Computed values

When barium titanium oxide (BaTiO<sub>3</sub>) [R-3, rhombohedral] is calculated with PBE0, the theoretical band gap is 5.9 eV. As measured, BaTiO3 (tetragonal, P4mm) has a band gap of 3.26 eV (298 K).
When SnZnGe<sub>2</sub>N<sub>4</sub> [Cm, monoclinic] is calculated with vdW-DF, the theoretical band gap is 0.3 eV.
We ran GW (G0W0@PBE) on Al<sub>2</sub>PAs [R3m, rhombohedral] and found that its theoretical band gap is 2.1 eV.
When PbO [P4/nmm] (on the lattice of SnO) is calculated with DFT-HSE06, the theoretical band gap is 0.8 eV. In the lab, unstrained PbO (tetragonal, P4/nmm) shows a band gap of 1.9 eV (indirect).
When titanium niobium nitride (Ti<sub>6</sub>NbN<sub>7</sub>) [R-3m, rhombohedral] (-0.75% uniaxial strain along [0001]) is calculated with DFT-r2SCAN, the theoretical band gap is 0.0 eV.
When K4I3Cl [Pm-3m] is calculated with LAK, the theoretical band gap is 4.5 eV.
When magnesium zinc oxide (Mg<sub>3</sub>ZnO<sub>4</sub>) [P-6m2, hexagonal] is calculated with rSCAN, the theoretical band gap is 3.0 eV.
We ran vdW-DF on BaTeSe [Fmmm] (+1% biaxial strain in the (010) plane, other dimensions held) and found that its theoretical band gap is 0.5 eV.